Calculated properties

- Au3Cd (space group P6_3/mmc): r²SCAN minimum over directions of the r2SCAN phonon-limited resistivity ρ at 300 K 5.23 micro-ohm cm, ρ_max/ρ_min over crystal directions in r2SCAN 1.47, phonon-limited resistivity at 77 K from the Ziman formula (r2SCAN) 1.51 micro-ohm cm, r2SCAN phonon-limited TCR at 300 K 0.339 % per K, Drude relaxation time at 300 K (r2SCAN) 11.5 fs, r2SCAN plasma frequency 7.99 eV
- BiNaSn2Te4 (space group C2/m): r²SCAN optical permittivity ε_opt 24.22, min. optical phonon freq. (Γ point) 26 1/cm, highest zone-centre phonon wavenumber with the longitudinal-optical (LO) correction 147 1/cm, mean Born dynamical charge on Bi 7.99 e, greatest of the three principal refractive indices 5.20
- LiRh2Sb (space group Fm-3m): PBEsol, Reuss's bound at 300 K Reuss-averaged bulk modulus at 300 K (PBEsol) 162.4 GPa
- Ga3IrS2Se (space group Cm): r²SCAN+rVV10 formation energy -0.70 eV atom⁻¹
- Na2PdTe2 (space group Cmc2_1): r²SCAN, of the electrons alone refractive index n 3.001, birefringence δ 1.319
- BaBi8La7 (space group Fm-3m): r²SCAN+rVV10 ρ 7.75 g/cc, energy relative to competing phases 38 meV atom⁻¹, cohesive energy per atom 4.51 eV atom⁻¹, density of states at the Fermi energy 0.30 per eV per atom
- LuAg2 (space group P6222): r²SCAN cell volume per atom 20.5 Å³/atom
- Br3ClF2Rb2 (space group P4mm): HSE theoretical smallest direct band-gap energy E_g,dir 3.31 eV